DFT results

Mg2Pt5Ga (Pbam), Ga and Mg on each other's sites, charge: 0 | r2SCAN | swap energy ΔE_swap for two nearby atoms 0.89 eV
alpha-Al₂O₃ (R3̄c, no. 167), substitutional Cl on the O site next to the O self-interstitial | HSE06 | pairing energy (Cl_{O}• + Oᵢ• ⇌ (Cl_{O}-Oᵢ)••, positive = bound) 0.06 eV | pairing energy (Cl_{O}• + Oᵢ× ⇌ (Cl_{O}-Oᵢ)•, positive = bound) 0.41 eV | pairing energy (Cl_{O}• + Oᵢ′′ ⇌ (Cl_{O}-Oᵢ)′, positive = bound) 1.27 eV
RhPSe (P213), Rh vacancy | r2SCAN with HSE06 band edges (remark: further charges may be stable) | ZPL (h⁺ capture at q = -1) 0.98 eV | relaxation energy E_rel (hole capture, initial charge -1) 0.13 eV | average vibrational quantum for hole capture by a center of charge -1 30 meV | lower-bound Huang-Rhys factor for capture of a hole by the defect with charge -1 4.2 | classical activation energy for non-radiative capture of a hole by the defect with charge -1 1.40 eV | luminescence band maximum for radiative capture of a hole by the defect with charge -1 0.85 eV
C₈H₁₂Cu₂O₈P₂ (P2₁/c, no. 14), (011) facet, terminated by H (out of HO) over H (out of CH₂O₃), O, a half-occupied layer of H, 3 H, Cu, H, CHO₃ (out of CH₂O₃), O (out of HO) and CuC | r2SCAN+rVV10 | E_surf 0.38 J m-2
Ag₂ZnAlF₇ (Imma, no. 74), missing F atom, Wyckoff 4e, fractional coordinates (0, 0.25, 0.86), defect formation energy minimized over allowed chemical potentials | r2SCAN with HSE06 band edges | defect formation energy ΔHD,q (q = +1, EF = EV) -0.85 eV | defect formation energy ΔHD,q (q = 0, EF = EV) 2.40 eV | defect formation energy ΔHD,q (q = -1, EF = EV) 4.52 eV
PaSBr₃ (C2/m, no. 12) | r2SCAN+rVV10 | exfoliation energy (E_exf) 8.3 meV/Å² | E_exfoliation 40 meV/atom | exfoliation energy E_exf with the layer frozen at its bulk geometry 14.9 meV/Å²
Zn₃Al₅ (P4/mmm, no. 123), (001) facet, terminated by Al over Al, Al, Al and Al | r2SCAN | work function 4.34 eV
K₈Na₃Tl₁₃ (R3̄m, no. 166), (101̄1) facet, terminated by 2 K over Tl | r2SCAN | work function 1.99 eV
2H-MoS2 (P63/mmc), F on S's site | DD-RSH-CAM | zero-phonon line (ZPL) for electron capture at q = +1 0.97 eV | E_rel (e⁻ capture at q = +1) 0.35 eV | avg. phonon energy (e⁻ capture at q = +1) 18 meV | Huang–Rhys factor (lower bound) for electron capture in the +1 charge state 19.2 | classical nonradiative multiphonon (NMP) barrier for electron capture in charge state +1 0.27 eV | vertical emission energy for radiative electron capture by the +1 state 0.61 eV
GdSc₀.₁₂₅Ga₀.₈₇₅O₃ (Pnma, no. 62), random solid solution | r2SCAN | average volume per atom 11.4 Å³ per atom
CaGeF₆ (R3̄, no. 148), (011̄2) facet, terminated by F over 2 F, from the bulk band edges | r2SCAN | E_vac − E_VBM 10.39 eV
ZrTaC₂ (R3̄m, no. 166) | r2SCAN | N(EF) including spin-orbit coupling 0.27 per eV per atom | atomization energy per atom with SOC 7.98 eV atom⁻¹
monoclinic ScOF (P21/c), (11-1) surface, ending in F over O, from the bulk band edges | HSE06 | E_vac − E_VBM 7.93 eV
CaCO₃ (P321, no. 150), (101̄2) facet, terminated by O over CaCO, from the bulk band edges | HSE06 | E_vac − E_VBM 7.48 eV
Hf₂Cd (I4/mmm, no. 139), (103) facet, terminated by Hf₂Cd over Hf₂Cd | r2SCAN | E_surf 1.66 J m-2
Rh2O3(II)-type In₂O₃, In vacancy diffusion, ion charge: 3, path: the easiest | HSE06 on a learned potential's paths | diffusion barrier 0.89 eV
diamond-cubic Ge (Fd-3m), C on Ge's site next to C on Ge's site | r2SCAN | pairing energy (C_{Ge}× + C_{Ge}× ⇌ (C_{Ge}-C_{Ge})×, positive = bound) -1.04 eV
hexagonal La₂O₃, substitutional Al on the La site next to substitutional Sr on the La site | HSE06 (remark: the host may rearrange around Al_La–Sr_La(+1)) | (+/0) defect level above the top of the valence band 0.70 eV | (+/0) defect level below the bottom of the conduction band 4.61 eV
SrCa2BiN (P4/mmm), Sr vacancy | r2SCAN+rVV10 with HSE06 band edges (remark: further charges may be stable) | (0/-) defect level above the top of the valence band 0.00 eV | (0/-) defect level below the bottom of the conduction band 0.83 eV | (-/2-) defect level above the top of the valence band 0.02 eV | (-/2-) defect level below the bottom of the conduction band 0.81 eV
AlSb (F4̄3m, no. 216), substitutional C on the Sb site | HSE06 | (0/-) defect level above the top of the valence band 0.06 eV | (0/-) defect level below the bottom of the conduction band 1.71 eV
alpha-GeTe (R3m), Li on Ge's site, in the growth that favours it most | r2SCAN+rVV10 with HSE06 band edges | defect formation energy ΔHD,q (q = 0, EF = EV) 0.09 eV | defect formation energy ΔHD,q (q = -1, EF = EV) 0.09 eV
CrAsO4 (Pnma), (110) surface, ending in O (out of 3 O) over 2 O (out of 3 O) and O | r2SCAN+U | E_surf 1.13 J m-2
K2MgH4 (I4/mmm), Zn on Mg's site | r2SCAN with HSE06 band edges | (2+/0) defect level above the top of the valence band 1.52 eV | (2+/0) defect level below the bottom of the conduction band 2.99 eV
ZnAs₂ (P2₁/c, no. 14), (110) facet, terminated by 2 Zn over As | r2SCAN | isotropic part of the surface stress tensor (positive for tension) 0.0 N/m